According to PBE0-D3(BJ)/SMD//B3LYP-D4, the aqueous cleavage of the Al-N bond of Al(OH)2(H2O)-NHAl(OH)2(H2O) (a cluster model of AlN) by Cl⁻ (3 further explicit waters, etchant at 1 mol/L, a path on which the metal first binds the new group) (remark: this method missed its lab check; the metal has fewer neighbors than in many solids, so may react far more easily than its film; the metal may hold too few waters; ωB97M-V's barriers on metals are below measured ones; forms with a further bridge, which can be much lower, were left out) has a Gibbs energy barrier at 25 °C (largest rise from the reactants or any minimum reached first) of 58.4 kJ/mol and a log10 of the Eyring rate per bond in s⁻¹ (25 °C, 1 mol/L of etchant) of 2.6.
At the PBE0-D3(BJ)/SMD//B3LYP-D4 level, the oxidative reaction of H2SO5 with the Si–H bond of the silicon model cluster SiH(SiH3)2–H in aqueous medium (+3 explicit H2O, [preassociated etchant] = 1 M, one-step oxidation) (remark: this method missed its lab check; B3LYP-D4 and ωB97M-V disagree, so the saddle may be misplaced) shows a Gibbs energy barrier at 25 °C (largest rise from the reactants or any minimum reached first) of 113.6 kJ/mol and a log10 of the Eyring rate per bond in s⁻¹ (25 °C, 1 mol/L of preassociated etchant) of -7.1.
According to LC-ωPBE-D3(BJ)/SMD//B3LYP-D4, the H3O⁺-assisted cleavage of the Si–N bond of SiF3-NH2 (a Si3N4 model cluster) by HF in water (associative route in 1 M pre-associated etchant with 3 extra explicit solvent waters) (remark: this method missed its lab check; ωB97M-V's Si-N barriers are far below those from measured etch rates) has a Gibbs energy barrier at 25 °C (largest rise from the reactants or any minimum reached first) of 80.8 kJ/mol and a log10 of the Eyring rate per bond in s⁻¹ (25 °C, 1 mol/L of preassociated etchant) of -1.4.
At the LC-ωPBE-D3(BJ)/SMD//B3LYP-D4 level, the aqueous cleavage of the Si-O bond of Si(OH)3-OSi(OH)3 (a cluster model of SiO2) by HO2⁻ (keeping its O-O bond) (3 further explicit waters, etchant at 1 mol/L, associative path) (remark: this method missed its lab check) shows a Gibbs energy barrier at 25 °C (largest rise from the reactants or any minimum reached first) of 63.1 kJ/mol and a log10 of the Eyring rate per bond in s⁻¹ (25 °C, 1 mol/L of etchant) of 1.7.
At the r2SCAN-D4/SMD//B3LYP-D4 level, the aqueous cleavage of the Si-Cl bond of Si(SiH3)3-Cl (a cluster model of silicon after a halogen's etch) by water (helped by NH4⁺) (direct reaction in 1 M etchant without forming an adduct, 3 extra explicit solvent waters) (remark: this method missed its lab check) shows a Gibbs energy barrier at 25 °C (largest rise from the reactants or any minimum reached first) of 43.9 kJ/mol and a log10 of the Eyring rate per bond in s⁻¹ (25 °C, 1 mol/L of etchant) of 5.1.
At the r2SCAN-D4/SMD//B3LYP-D4 level, the H2O2-induced oxidation in water of the Ge–Si linkage in a GeH(GeH3)(SiH3)–SiH3 cluster representing SiGe (3 extra explicit H2O, [etchant] = 1 M, multistep oxidation pathway) (remark: this method missed its lab check; ωB97M-V's barriers for Ge and SiGe are far above those from measured etch rates) shows a Gibbs energy barrier at 25 °C (largest rise from the reactants or any minimum reached first) of 106.5 kJ/mol and a log10 of the Eyring rate per bond in s⁻¹ (25 °C, 1 mol/L of etchant) of -5.9.
According to ωB97M-V/SMD//B3LYP-D4, the aqueous cleavage of the Si-H bond of Si(SiH3)F2-H (a cluster model of silicon) by HF2⁻ (3 further explicit waters, etchant at 1 mol/L, associative path) (remark: this method missed its lab check) has a Gibbs energy barrier at 25 °C (largest rise from the reactants or any minimum reached first) of 37.1 kJ/mol, a log10 of the Eyring rate per bond in s⁻¹ (25 °C, 1 mol/L of etchant) of 6.3 and a log10 of the second-order Eyring rate constant per bond in L mol⁻¹ s⁻¹ (25 °C, dilute limit) of 7.6.
According to DLPNO-CCSD(T)/CBS//B3LYP-D4 plus ωB97M-V/SMD solvation, the aqueous cleavage of the Si-Si bond of SiH(OH)-SiH2 in the ring SiH(OH)(SiH2)3 (a cluster model of amorphous silicon) by HF (with 3 extra explicit water molecules and 1 M etchant, via an associative route) (remark: this method missed its lab check) has a Gibbs energy barrier at 25 °C (largest rise from the reactants or any minimum reached first) of 64.3 kJ/mol and a log10 of the Eyring rate per bond in s⁻¹ (25 °C, 1 mol/L of etchant) of 1.5.
At the ωB97M-V/C-PCM//B3LYP-D4 level, the splitting of the silicon–nitrogen bond of Si(OH)2-NH in the Si(OH)2NH(SiH2NH)3 ring, a molecular model of silicon nitride, through H3O⁺-mediated acid hydrolysis in water (with 3 extra explicit water molecules and 1 M etchant, via an associative route) (remark: this method missed its lab check; ωB97M-V's Si-N barriers are far below those from measured etch rates) shows a Gibbs energy barrier at 25 °C (largest rise from the reactants or any minimum reached first) of 38.6 kJ/mol and a log10 of the Eyring rate per bond in s⁻¹ (25 °C, 1 mol/L of etchant) of 6.0.
According to PBE0-D3(BJ)/SMD//B3LYP-D4, rupture of the silicon–carbon bond of the low-k organosilicate model compound Si(CH3)2(OH)-CH3 by the OH⁻ anion in an aqueous medium (3 additional explicit H₂O, etchant at 1 mol L⁻¹, alternative pathway (associative) rather than the lowest found) (remark: this method missed its lab check) has a Gibbs energy barrier at 25 °C (largest rise from the reactants or any minimum reached first) of 152.6 kJ/mol.
According to ωB97M-V/SMD//B3LYP-D4, the aqueous cleavage of the Si-H bond of Si(GeH3)F2-H (a cluster model of SiGe) by F⁻ (3 further explicit waters, etchant at 1 mol/L, an alternative to the lowest path found, associative path) (remark: this method missed its lab check; rough, as a constrained structure stands in for a saddle) has a Gibbs energy barrier at 25 °C (largest rise from the reactants or any minimum reached first) of 84.1 kJ/mol.
According to LC-ωPBE-D3(BJ)/SMD//B3LYP-D4, aqueous Si-F bond hydrolysis in the fluorinated SiO2 cluster model Si(OSiH3)3-F with NH3 assistance (with 3 extra explicit water molecules and 1 M etchant, via an associative route) (remark: this method missed its lab check) has a Gibbs energy barrier at 25 °C (largest rise from the reactants or any minimum reached first) of 50.4 kJ/mol and a log10 of the Eyring rate per bond in s⁻¹ (25 °C, 1 mol/L of etchant) of 4.0.
According to r2SCAN-D4/SMD//B3LYP-D4, germanium–hydrogen bond cleavage by HF in aqueous media for germanium modeled as a Ge(GeH3)2(OH)–H cluster (3 additional explicit H₂O, etchant at 1 mol L⁻¹, alternative pathway (associative) rather than the lowest found) (remark: this method missed its lab check; ωB97M-V's barriers for Ge and SiGe are far above those from measured etch rates) has a Gibbs energy barrier at 25 °C (largest rise from the reactants or any minimum reached first) of 107.0 kJ/mol.
According to r2SCAN-D4/SMD//B3LYP-D4, the aqueous cleavage of the B-O bond of [BF2(OH)-OH]⁻ by HF (3 further explicit waters, etchant at 1 mol/L, dissociative path) (remark: this method missed its lab check; rough, as its top isn't a saddle) has a Gibbs energy barrier at 25 °C (largest rise from the reactants or any minimum reached first) of 55.4 kJ/mol and a log10 of the Eyring rate per bond in s⁻¹ (25 °C, 1 mol/L of etchant) of 3.1.
According to LC-ωPBE-D3(BJ)/SMD//B3LYP-D4, H3PO4-assisted hydrolysis of the B–N bond in the SiBN cluster model B(OH)2-NHSiH3 in aqueous solution (3 additional explicit H₂O, etchant at 1 mol L⁻¹, alternative pathway (associative) rather than the lowest found) (remark: this method missed its lab check) has a Gibbs energy barrier at 25 °C (largest rise from the reactants or any minimum reached first) of 61.7 kJ/mol.
According to ωB97M-V/SMD//B3LYP-D4, the aqueous cleavage of the Si-O bond of Si(OSiH3)F2-OSiH3 (a cluster model of SiO2) by water (helped by NH3) (3 further explicit waters, etchant at 1 mol/L, an alternative to the lowest path found, associative path) (remark: this method missed its lab check) has a Gibbs energy barrier at 25 °C (largest rise from the reactants or any minimum reached first) of 64.0 kJ/mol.
According to ωB97M-V/SMD//B3LYP-D4, the aqueous cleavage of the Ge-Ge bond of GeH2(GeH3)-GeH3 (a cluster model of germanium) by water (helped by F⁻) (direct reaction in 1 M etchant without forming an adduct, 3 extra explicit solvent waters) (remark: this method missed its lab check; ωB97M-V's barriers for Ge and SiGe are far above those from measured etch rates) has a Gibbs energy barrier at 25 °C (largest rise from the reactants or any minimum reached first) of 150.9 kJ/mol, a log10 of the Eyring rate per bond in s⁻¹ (25 °C, 1 mol/L of etchant) of -13.6 and a log10 of the second-order Eyring rate constant per bond in L mol⁻¹ s⁻¹ (25 °C, dilute limit) of -13.6.
According to ωB97M-V/SMD//B3LYP-D4, the aqueous cleavage of the Si-O bond of Si(OSiH3)2(SiH3)-OSiH3 (a cluster model of silicon's native oxide) by F⁻ (with 3 extra explicit water molecules and 1 M etchant, via an associative route) (remark: this method missed its lab check) has a Gibbs energy barrier at 25 °C (largest rise from the reactants or any minimum reached first) of 68.5 kJ/mol, a log10 of the Eyring rate per bond in s⁻¹ (25 °C, 1 mol/L of etchant) of 0.8 and a log10 of the second-order Eyring rate constant per bond in L mol⁻¹ s⁻¹ (25 °C, dilute limit) of 0.8.
According to DLPNO-CCSD(T)/CBS//B3LYP-D4 plus ωB97M-V/SMD solvation, the aqueous oxidation of the Si-Sb bond of SiH2(OH)-SbH2 (a cluster model of antimony-doped silicon) by H2O2 (microsolvated by 3 additional waters, etchant at 1 mol L⁻¹, alternative to the lowest-energy path found, oxidation in a single step) (remark: this method missed its lab check) has a Gibbs energy barrier at 25 °C (largest rise from the reactants or any minimum reached first) of 98.3 kJ/mol.
According to ωB97M-V/C-PCM//B3LYP-D4, the aqueous oxidation of the Si-C bond of Si(OH)3-CH2SiH3 (a cluster model of SiC or SiCO) by H2O2 (3 further explicit waters, etchant at 1 mol/L, multistep oxidation) (remark: this method missed its lab check) has a Gibbs energy barrier at 25 °C (largest rise from the reactants or any minimum reached first) of 166.0 kJ/mol and a log10 of the Eyring rate per bond in s⁻¹ (25 °C, 1 mol/L of etchant) of -16.3.
According to PBE0-D3(BJ)/SMD//B3LYP-D4, the aqueous-phase Si-Si bond-breaking reaction of OH⁻ with the SiF-Si dimer of a nine-atom Si(100) cage saturated with hydrogen (a cluster model of silicon) (with 3 extra explicit water molecules and 1 M etchant, via an associative route) (remark: this method missed its lab check) has a Gibbs energy barrier at 25 °C (largest rise from the reactants or any minimum reached first) of 42.4 kJ/mol and a log10 of the Eyring rate per bond in s⁻¹ (25 °C, 1 mol/L of etchant) of 5.4.
According to LC-ωPBE-D3(BJ)/SMD//B3LYP-D4, the aqueous cleavage of the Si-N bond of Si(NH2)3-NHSiH3 (a cluster model of silicon nitride) by HF with HCl (3 further explicit waters, etchant at 1 mol/L, its parts already together, a second alternative to the lowest path found, associative path) (remark: this method missed its lab check; ωB97M-V's Si-N barriers are far below those from measured etch rates) has a Gibbs energy barrier at 25 °C (largest rise from the reactants or any minimum reached first) of 67.3 kJ/mol.
According to PBE0-D3(BJ)/SMD//B3LYP-D4, the Si–C cleavage reaction Si(OH)3–CH3 + F⁻ + NH4⁺ in water (cluster model of low-k OSG) (3 further explicit waters, etchant at 1 mol/L, its parts already together, an alternative to the lowest path found, dissociative path) (remark: this method missed its lab check; rough, as a constrained structure stands in for a saddle) has a Gibbs energy barrier at 25 °C (largest rise from the reactants or any minimum reached first) of 187.2 kJ/mol.
According to LC-ωPBE-D3(BJ)/SMD//B3LYP-D4, the aqueous cleavage of the Si-O bond of Si(OH)2-O in the ring Si(OH)2O(Si(OH)2O) (a cluster model of strained SiO2) by OH⁻ (with 3 extra explicit water molecules and 1 M etchant, via an associative route) (remark: this method missed its lab check) has a Gibbs energy barrier at 25 °C (largest rise from the reactants or any minimum reached first) of 39.1 kJ/mol and a log10 of the Eyring rate per bond in s⁻¹ (25 °C, 1 mol/L of etchant) of 6.0.
At the ωB97M-V/SMD//B3LYP-D4 level, the silicon nitride wet-etch step in which water, aided by NH3, cleaves the Si-N bond of the model cluster Si(NHSiH3)2F-NHSiH3 in aqueous solution (with 3 extra explicit water molecules and 1 M etchant, via an associative route) (remark: this method missed its lab check; a lower path may exist; ωB97M-V's Si-N barriers are far below those from measured etch rates) shows a Gibbs energy barrier at 25 °C (largest rise from the reactants or any minimum reached first) of 48.9 kJ/mol, a log10 of the Eyring rate per bond in s⁻¹ (25 °C, 1 mol/L of etchant) of 4.2 and a log10 of the second-order Eyring rate constant per bond in L mol⁻¹ s⁻¹ (25 °C, dilute limit) of 4.2.
At the PBE0-D3(BJ)/SMD//B3LYP-D4 level, the aqueous cleavage of the In-O bond of [In(OH)3-OSi(OH)3]⁻ (a cluster model of a silicate of In) by HF with H3O⁺ (3 further explicit waters, etchant at 1 mol/L, its parts already together, a path on which the metal first binds the new group) (remark: this method missed its lab check; the metal has fewer neighbors than in many solids, so may react far more easily than its film; the metal may hold too few waters; ωB97M-V's barriers on metals are below measured ones; forms with a further bridge, which can be much lower, were left out) shows a Gibbs energy barrier at 25 °C (largest rise from the reactants or any minimum reached first) of 28.4 kJ/mol and a log10 of the Eyring rate per bond in s⁻¹ (25 °C, 1 mol/L of preassociated etchant) of 7.8.
At the ωB97M-V/SMD//B3LYP-D4 level, the reaction Sn(OH)3-OSn(OH)3 + CH3COOH (aq, Sn-O cleavage, SnO2 cluster model) (3 additional explicit H₂O, etchant at 1 mol L⁻¹, path starting with binding of the new group at the metal center) (remark: this method missed its lab check; the metal has fewer neighbors than in many solids, so may react far more easily than its film; the metal may hold too few waters; ωB97M-V's barriers on metals are below measured ones; forms with a further bridge, which can be much lower, were left out) shows a Gibbs energy barrier at 25 °C (largest rise from the reactants or any minimum reached first) of 49.3 kJ/mol and a log10 of the Eyring rate per bond in s⁻¹ (25 °C, 1 mol/L of etchant) of 4.2.
At the LC-ωPBE-D3(BJ)/SMD//B3LYP-D4 level, the reaction of H3O⁺(aq) with the SiBN model cluster Si(NH2)3-NHBH2 that hydrolyzes the Si–N bond (3 additional explicit H₂O, etchant at 1 mol L⁻¹, alternative pathway (associative) rather than the lowest found) (remark: this method missed its lab check; ωB97M-V's Si-N barriers are far below those from measured etch rates) shows a Gibbs energy barrier at 25 °C (largest rise from the reactants or any minimum reached first) of 129.9 kJ/mol.
At the r2SCAN-D4/SMD//B3LYP-D4 level, HF2⁻ attack on a B(OH)2-OB(OH)2 cluster representing B2O3 with B–O bond rupture in aqueous medium (with 3 extra explicit water molecules and 1 M etchant, via an associative route) (remark: this method missed its lab check) shows a Gibbs energy barrier at 25 °C (largest rise from the reactants or any minimum reached first) of 34.7 kJ/mol and a log10 of the Eyring rate per bond in s⁻¹ (25 °C, 1 mol/L of etchant) of 6.7.
According to ωB97M-V/C-PCM//B3LYP-D4, the Cl2-induced oxidation in water of the Ge–Si linkage in a Ge(SiH3)(OH)2–SiH3 cluster representing SiGe (3 extra explicit waters, c(etchant) = 1 mol/L, oxidation in one step) (remark: this method missed its lab check; ωB97M-V's barriers for Ge and SiGe are far above those from measured etch rates) has a Gibbs energy barrier at 25 °C (largest rise from the reactants or any minimum reached first) of 81.5 kJ/mol and a log10 of the Eyring rate per bond in s⁻¹ (25 °C, 1 mol/L of etchant) of -1.5.
According to r2SCAN-D4/SMD//B3LYP-D4, the aqueous cleavage of the Si-Si bond of Si(OH)2-Si on an edge of a ten-atom cage cut from silicon and capped with H, as on a (100) face (a cluster model of silicon) by water (3 further explicit waters, in pure water, direct path with no adduct) (remark: this method missed its lab check) has a Gibbs energy barrier at 25 °C (largest rise from the reactants or any minimum reached first) of 58.5 kJ/mol and a log10 of the Eyring rate per bond in s⁻¹ (25 °C, in pure water) of 2.5.
According to r2SCAN-D4/SMD//B3LYP-D4, the aqueous cleavage of the Ga-N bond of Ga(OH)2(H2O)-NHGa(OH)2(H2O) (a cluster model of GaN) by acetic acid (3 further explicit waters, etchant at 1 mol/L, a path on which the metal first binds the new group) (remark: this method missed its lab check; the metal has fewer neighbors than in many solids, so may react far more easily than its film; the metal may hold too few waters; ωB97M-V's barriers on metals are below measured ones; forms with a further bridge, which can be much lower, were left out) has a Gibbs energy barrier at 25 °C (largest rise from the reactants or any minimum reached first) of 44.0 kJ/mol and a log10 of the Eyring rate per bond in s⁻¹ (25 °C, 1 mol/L of etchant) of 5.1.